At the HSE06+D3(BJ)-ATM level, a slab cut parallel to the (100) plane of VO2 (≈11-Å-thick layer) shows a calculated band gap of 0.00 eV. According to DFT-PBEsol, a rock-salt AgCl(001) slab (Fm-3m, #225) (slab thickness = 10.9 Å) has a mean distance to the nearest neighbour of 2.692 Å, a distance between the film's outermost nuclei of 8.349 Å and a shortest distance between two atoms of 2.666 Å. According to HSE06@PBE, a vacancy-ordered double perovskite Cs2PbCl6(110) slab (slab thickness = 11.5 Å) has an electron affinity of 5.75 eV. According to LAK, a (010) film of YScInN3 (about 7 Å thick (on the ordered crystal's own axes), with Lu for the outermost Y) has an electron affinity of 2.58 eV. At the PBE+D3(BJ) level, Bi3InS3Se3 (Cm, #8) shows a lattice constant a of 6.980 Å, a lattice constant b of 4.038 Å and a lattice constant c of 18.59 Å. At the RPBE level, Hg4ZnCdTe6 (C2, #5) shows a mean electron effective mass of 0.34 m_e. According to DFT-PBE, LuN (Fm-3m, #225) (remark: doubtful) has a formation energy of -1.91 eV/atom. Measurements on it find a formation enthalpy of -339 kJ/mol (rock salt). At the HSEsol level, a nanosheet of ordered PtSe0.75S0.75Te0.5 (remark: doubtful) shows an ionization energy of 5.13 eV. According to DFT (r2SCAN), an orthorhombic MgSiN2(010) slab (slab thickness = 12.9 Å) has an ionization energy of 5.65 eV. According to PW91, ordered Ga0.75Al0.25As0.75Sb0.25 (Pmm2, #25) has a formation energy of -0.33 eV/atom. According to DFT-PBEsol, a B27 FeB(001) slab (slab thickness = 8.0 Å) (remark: doubtful: it includes the strain energy of another functional's geometry) has a surface energy of 3.55 J/m2. According to DFT-PBE, Br substituting for S (site 4 of 5) in a sheet of W2MoS5Se (1 in 15) has a calculated widest gap near the Fermi level of 1.239 eV and a calculated gap between filled and empty levels of 0.150 eV. At the PBE+D3(BJ) level, a nanosheet of ordered W0.25Mo0.75Se0.25Te1.75 (Pm, #6) (2-layer-thick film) shows a cleavage energy of 0.59 J/m2. According to DFT-PBEsol, an ordered Zr0.5Ti0.5Si(100) slab (Pmn21, #31) (slab thickness = 5.6 Å) has a work function of 3.96 eV. According to PET-OMat-S (machine-learned potential), an ordered Cd0.2Hg0.4Zn0.4Te(010) slab (Imm2, #44) (slab thickness = 4.5 Å) has a surface energy of 0.13 J/m2. According to DFT (LDA), a neutral hydrogen interstitial defect (H_i) in MoVS2Se2 (P3m1, #156) (24 atoms per supercell, pure elements as reference) (remark: doubtful: it includes the strain energy of another functional's geometry) has a formation energy of -0.59 eV. According to DFT-PBEsol, a KVSe2(001) slab (C2/c, #15) (slab thickness = 10.4 Å) has a calculated band gap of 0.00 eV. At the DFT-PBEsol level, a neutral Si vacancy in Ni2MnSi (Fm-3m) (32-atom cell) (remark: doubtful) shows a net spin moment of the cell of 30.79 μB. According to WC, ThCr2Si2-type SrCo2P2 (I4/mmm) has a net magnetic moment of 0.13 μB/atom. At the DFT-PBE level, VSi3C4 (P3m1, #156) shows a lattice constant a of 3.100 Å, a lattice constant c of 10.37 Å, a density of 3.526 g/cm³, a mean distance to the nearest neighbour of 1.901 Å and a shortest distance between two atoms of 1.888 Å. According to revPBE+D3(BJ), nitrogen on the oxygen site (NO) in CaH2O2 (P-3m1, #164) (1/12 substitution) has a calculated widest gap near the Fermi level of 3.390 eV and a calculated gap between filled and empty levels of 0.000 eV. At the DFT-PBEsol level, MgZnCd4O6 (C2) shows a volume of 14.7 Å³/atom. At the PBE0@PBE level, WO2 (P63/mmc) shows a calculated smallest direct gap of 2.923 eV. According to DFT-PBEsol, a neutral Au vacancy in Au (Fm-3m) (27-atom cell) (remark: doubtful) has a density of states within about 0.4 eV of the Fermi level of 0.349 states/eV per atom. According to PBE+D3, neutral antisite boron on the phosphorus sublattice (BP) in AlBNP (P3m1, #156) (-1% biaxial strain in the (0001) plane of the ordered structure, 36-atom supercell) has a calculated widest gap near the Fermi level of 0.819 eV and a calculated gap between filled and empty levels of 0.000 eV. According to rVV10, a nanosheet of ZrSnS4 (P2/m, #10) (5-layer-thick film) has a calculated band gap of 0.00 eV. At the PBE0 level, Ge substituting for In in InSb (P3m1) (1 in 18) shows a net spin moment of the cell of 1 μB and a largest spin moment on one atom of 0.036 μB. According to DFT-PBE, TaW3Si3Ge (Pmm2, #25) has a density of states within about 0.4 eV of the Fermi level of 0.588 states/eV per atom. According to DFT-PBE, PtAu (R-3m) has a density of states within about 0.4 eV of the Fermi level of 0.640 states/eV per atom. At the DFT-PBEsol level, an ordered NaCl0.6Br0.4(100) slab (C2/m, #12) (slab thickness = 9.1 Å) shows an electron affinity of 2.04 eV. At the DFT (r2SCAN) level, a rock-salt SnSe(001) slab (slab thickness = 6.0 Å) shows a surface energy of 0.08 J/m2. At the PBE+D3(BJ) level, a nanosheet of WMo2S3Se3 (Cm, #8) (1-layer) (remark: doubtful) shows an ionization energy of 5.37 eV.